Calculated properties

clean TiN(100) surface, H2 adsorbed on a full inhibitor layer of pivalic acid (bound by tBuCOOH → C5H9O2* + ½ H2; 3.9 per nm²), A = 1.78 nm² per cell by r²SCAN+rVV10 (remark: this method missed its lab check on layers' densities and losses; the reference surface relaxed to a lower form) => molecular E_ads, negative for exothermic adsorption -0.22 eV
hydroxylated SiO2(101) in the α-cristobalite phase with 4.9 single (Q³) silanol sites per nm², bis(ethylbenzene)molybdenum adsorbed, A = 1.63 nm² per cell by ωB97M-V//r²SCAN+rVV10 (remark: not checked against measurements) => molecular E_ads, negative for exothermic adsorption -1.11 eV
clean (0001) facet of Ru, bis(cyclopentadienyl)cobalt adsorbed on a full inhibitor layer of acetylacetone (enol) (bound by Hacac → C5H7O2* + ½ H2; 2.5 per nm²), A = 1.57 nm² per cell by r²SCAN+rVV10 (remark: not checked against measurements) => molecular E_ads, negative for exothermic adsorption -0.89 eV
amorphous HfO2 slab terminated by 6.7 F per nm², MoO2Cl2 adsorbed on a full inhibitor layer of (dimethylamino)trimethylsilane (bound by SiMe3(NMe2) + F* → C2H6N* + SiC3H9F; 2.5 per nm²), A = 1.19 nm² per cell by ωB97M-V//r²SCAN+rVV10 (remark: not checked against measurements; includes a rearrangement of the surface; one patch of a glass that a learned potential made; the slab has a lower form) => molecular E_ads, negative for exothermic adsorption -1.29 eV
bare W(110), (cyclopentadienyl)tris(dimethylamido)hafnium adsorbed on a full inhibitor layer of octylphosphonic acid (bound by OctPO3H2 → PC8H18O3* + ½ H2; 5.4 per nm²), 1.48 nm² cell by rev-vdW-DF2//r²SCAN+rVV10 (remark: not checked against measurements) => molecular E_ads, negative for exothermic adsorption -0.59 eV
clean (111) facet of Cu, H2 adsorbed on a full inhibitor layer of butanoic acid (bound by nPrCOOH → C4H7O2* + ½ H2; 6.1 per nm²), A = 1.48 nm² per cell by rev-vdW-DF2//r²SCAN+rVV10 (remark: r2SCAN+rVV10 missed its lab check on layers' densities and losses) => molecular E_ads, negative for exothermic adsorption 0.01 eV
amorphous Al2O3 with 7.2 OH per 100 Å² of surface, MoOF4 adsorbed on a full inhibitor layer of acetylacetone (enol) (bound by Hacac + OH* → C5H7O2* + H2O; 3.6 per nm²), A = 1.11 nm² per cell by HSE06-D3(BJ)//r²SCAN+rVV10 (remark: not checked against measurements; one patch of a glass that a learned potential made; the slab has a lower form) => molecular E_ads, negative for exothermic adsorption -0.62 eV
amorphous MoO3 slab with a surface OH density of 4.1 per nm², modeling the native oxide on molybdenum, H2 adsorbed on a full inhibitor layer of aniline (bound by aniline + OH* → C6H6N* + H2O; 2.7 per nm²), A = 1.46 nm² per cell by r²SCAN+rVV10 (remark: this method missed its lab check on layers' densities and losses; one patch of a glass that a learned potential made) => molecular E_ads, negative for exothermic adsorption -0.07 eV
a-Si3N4 surface bearing 4.3 NH2 groups and 4.3 NH groups per nm², bis(ethylcyclopentadienyl)ruthenium adsorbed on a full inhibitor layer of phenol (bound by phenol → C6H5O* + H*; 1.7 per nm²), A = 1.16 nm² per cell by ωB97M-V//r²SCAN+rVV10 (remark: not checked against measurements; one patch of a glass that a learned potential made; the slab has a lower form) => molecular E_ads, negative for exothermic adsorption -1.21 eV